Simulation summary

HSE06 gives HfZrCu₂Ga₂ intermetallic in P6̄m2 (P6̄m2-ordered, unlike-pair fraction 75%) (remark: doubtful: it includes the strain energy of another functional's geometry) a formation energy from the elements of -0.5 eV per atom.
r²SCAN gives GaSc₇N₈ (gallium scandium nitride) in R3̄m a calculated density of 4.597 g/cm3, an average nearest-neighbor distance of 2.233 Å, a unit-cell edge length a of 3.172 Å, a unit-cell edge length c of 61.73 Å and a mean bond length between the Ga site and its 6 nearest neighbours of 2.178 Å.
PBEsol+D3 gives Al2Ga2SSe5 in P-3m1 a density of states within about 0.2 eV of the Fermi energy of 0.152 states/eV per atom.
optB88-vdW predicts that Li₂InGaSe₄ (lithium indium gallium selenide) in I4̄2m has a theoretical lowest direct band-gap energy E_dir of 0.855 eV.
PET-OMat-S (machine-learned potential) gives V3Co in Pm-3n (-1% biaxial strain in the (110) plane) a volume of 12 Å³ per atom.
rVV10 gives HfVSe₃Te in P3m1 (using the HfTaSe₃Te cell parameters) a density of states within about 0.2 eV of the Fermi energy of 0.462 states/eV per atom, a spin polarization P close to the Fermi level of 76.12 %, a modulus of rigidity (Hill average) of 16.13 GPa, a polycrystalline Young's modulus (Hill) of 40.82 GPa, an elastic stiffness coefficient c11 of 83.84 GPa and an elastic stiffness coefficient c12 of 32.44 GPa.
rev-vdW-DF2 gives As₂Te₅ in C2/m a unit-cell edge length a of 14.07 Å, a lattice parameter b of 4.090 Å, a unit-cell edge length c of 9.427 Å, a calculated density of 6.097 g/cm3, an average nearest-neighbor distance of 2.775 Å and an angle between the a and c axes of the conventional cell of 127.7 deg.
GGA-PBEsol gives TiSSe in I2₁2₁2₁ (+1% strain applied along the [010] axis) a longest Ti–neighbour distance in the first coordination sphere of 2.387 Å and an avg. transverse strain εT of -0.160 %.
LDA predicts that Ta₃VS₆Se₂ in P3m1 (remark: doubtful: it includes the strain energy of another functional's geometry) has a formation energy from the elements of -1.0 eV per atom.
HSE06 predicts that Mo₃S₄Te₂ in P3̄m1 has a theoretical band gap of 0.0 eV.
optB88-vdW predicts that AgZrNO in P4/mmm (at p = 10 GPa) has a density of states within about 0.2 eV of the Fermi energy of 0.225 states/eV per atom and a mean Fermi speed of 6.388 10⁵ m/s.
HSE06 gives Co₆PtNi intermetallic in C2/m (+2.4% strain applied along the [100] axis) a density of states within about 0.2 eV of the Fermi energy of 0.296 states/eV per atom, a spin polarization P close to the Fermi level of -32.14 % and a largest local spin magnetic moment μ_spin of 2.198 Bohr magnetons.